First-principles data

the gas-phase reaction [GaHMe2]2 → 2 GaHMe2 / PBE0-D3(BJ) (remark: not checked against measurements) / enthalpy of dissociation at 298 K: 104.3 kJ/mol / entropy change of the reaction at 298 K and 1 bar: 184 J/(mol K)
rutile TiO₂ with 2 Al_Ti and 1 V_O per 16-f.u. cell, lowest arrangement found, (110) film at -1% biaxial strain, space group Fmm2, the ideal rutile cell's axes a ≤ b, single domain at 0 K and fixed strain / DFT-PBEsol (remark: the same calculation in r2SCAN+rVV10 missed its lab check; the rutile cell can't hold a distortion that may lower it; functionals disagree on how polar it is; for one orientation of the dopants; the cell is polar, so this may be a frozen ferroelectric's response; undoped rutile TiO2 comes out much too soft) / orientationally averaged static dielectric constant: 165 / out-of-plane static dielectric constant: 80.6 / a-axis static dielectric constant: 64.5 / static permittivity εb: 64.5 / total (ionic + electronic) dielectric constant in the c direction: 365
H loss from cyclo[CH₂CH₂CH₂CH₂CH]* to the surface, giving cyclo[CH₂CH₂CH₂CHCH]* + H*, on Al/Co-terminated CoAl(110) / harmonic transition-state theory on r²SCAN+rVV10//rev-vdW-DF2 (remark: the same calculation in rev-vdW-DF2 missed its lab check on barriers; the slab's lower magnetic state isn't used) / log₁₀ of the forward rate constant kf (s⁻¹) at 200 °C: 13.0 / log₁₀ of the forward rate constant kf (s⁻¹) at 300 °C: 13.1 / log₁₀ of the forward rate constant kf (s⁻¹) at 400 °C: 13.1 / log10 of the backward rate constant in site⁻¹ s⁻¹ at 300 °C and unit coverages: 3.9
clean TiN (100) facet, reaction [CH3S]* + Ru(tmm)(CO)3 → [CH3S]Ru(tmm)(CO)2* + CO (Ru(tmm)(CO)3 = tricarbonyl(trimethylenemethane)ruthenium) at a full inhibitor layer of methanethiol (bound by MeSH → CH3S* + ½ H2; 6.2 per nm²), less one molecule per cell,, 1.78 nm² cell / r²SCAN+rVV10 (remark: an unconfirmed saddle) / Bader partial charge on the reacting S atom in the transition-state structure: -0.46 e / Bader partial charge on the reacting Ru atom in the transition-state structure: 0.84 e / Bader partial charge on the reacting C atom in the transition-state structure: 1.04 e